First-principles data

| compound | space group | case | functional | remark | computed band gap E_g [eV] |
|---|---|---|---|---|---|
| BiLuO4 | C2/c | - | HSE | doubtful: the cell may not be fully relaxed | 2.27 |
| LaScZr2P4 | P21/m | 2 + 2 superlattice | DFT-LDA | - | 0.00 |